Computed values

Within r²SCAN+U, monoclinic V₂LiO₄ (Cm) is found to have an energy of formation of -2.5 eV per atom.